Simulation summary

Hf(NMe2)4 adsorbed on bare β-Si3N4(10-10) (molecular adsorption, coverage 0.76 nm⁻²) was studied in r2SCAN+rVV10 (remark: at best metastable, as a reacted form is lower in r2SCAN+rVV10; a bond of the surface opens), where its shortest bond from adsorbate Hf to surface N equals 2.57 Å, its shortest bond from adsorbate N to surface Si equals 1.84 Å, its largest Hf-N bond length change upon adsorption equals 0.212 Å, its largest C-N bond length change upon adsorption equals 0.051 Å and its largest C-H bond length change upon adsorption equals 0.016 Å.